Simulation summary

Calculations on a neutral Mg vacancy in CaMg2Pt9 [R-3m] (36-atom cell, from the pure elements) with DFT (r2SCAN) yield a formation energy of 2.43 eV.
With DFT-LDA, we obtain for the (1 0 0) face of Al$_{3}$PAs$_{2}$ [Cmc2$_{1}$] (11.9 Å film) an electron affinity of 3.91 eV.
Calculations on a neutral native O interstitial in BaSr$_{2}$O [Fd$\bar{3}$m] (32-atom cell, from the pure elements) with DFT (r2SCAN) (remark: doubtful: the cells may be in different spin or electronic states, so their differences needn't come from the stated change) yield a formation energy of -6.40 eV.
With optPBE-vdW, we obtain for Mn$_{3}$Co$_{2}$ [C2/c] (remark: doubtful: it includes the strain energy of another functional's geometry) a formation energy of 0.01 eV per atom.
Calculations on In$_{7}$GaGeP$_{7}$ [P1] (far pair) with optB86b-vdW yield a largest spin moment on one atom of 0.001 μB.
Calculations on Mg-site In in Mg$_{2}$YPt$_{9}$ [P4/mmm] (1 in 4) with DFT (PBEsol) yield a density of states within about 0.4 eV of the Fermi level of 0.728 states/eV per atom.
With DFT (PBEsol), we obtain for a neutral Te-site vacancy (site 5 of 8) in ordered Cd$_{0.5}$Zn$_{0.5}$Te [R3m] (48-atom cell, from the pure elements) a formation energy of 2.39 eV.
Calculations on the (1 0 0) face of Ag$_{5}$Cu$_{2}$ [C2/m] (14.2 Å film) with hybrid DFT (HSE06) (remark: doubtful) yield a work function of 4.13 eV.
Calculations on Y$_{2}$FeIrGa$_{4}$ [Amm2] with PET-OMat-S (machine-learned potential) (remark: not the ground state) yield a volume of 18.1 Å³ per atom.
Calculations on a neutral O interstitial in In2Ga5PAs6 [R3m] (42-atom cell, from the pure elements) with DFT-LDA (remark: doubtful: it includes the strain energy of another functional's geometry) yield a formation energy of -1.44 eV.
With r2SCAN+rVV10, we obtain for 1T-CrSe$_{2}$ a density of states within about 0.4 eV of the Fermi level of 0.510 states/eV per atom, a spin polarisation near the Fermi level of 52.69 % and a largest spin moment on one atom of 2.843 μB.
With DFT (PBEsol), we obtain for Cu-site Nb (site 1 of 2) in enargite-type Cu$_{3}$PSe$_{4}$ (1 in 12) a calculated gap between filled and empty levels of 0.086 eV.
With TM, we obtain for Au substituting for Pd in Sc4RhPd2In [R-3m] (1 in 8) (remark: doubtful: it includes the strain energy of another functional's geometry) a substitution energy of 0.19 eV.
Calculations on Mg-site Zn in MgYIn [P$\bar{6}$2m] (16.7% Zn) with HISS yield a density of states within about 0.4 eV of the Fermi level of 0.168 states/eV per atom.
Calculations on the (0001) face of Pd$_{2}$Sn$_{4}$Sb [R$\bar{3}$m] (9.5 Å film) with r2SCAN+SOC yield a work function of 4.27 eV.
Calculations on Sc$_{4}$TaN$_{5}$ [Immm] with DFT-LDA yield a calculated band gap of 0.00 eV.